Sb₂AsS₂ in C2/m, no. 12, Sb monovacancy, 4i site, fractional coordinates 0.05, 0, 0.33, growth regime where this defect forms most readily by r²SCAN+rVV10 with HSE06 band edges (remark: further charges may be stable) → defect formation enthalpy with the Fermi energy at midgap 1.20 eV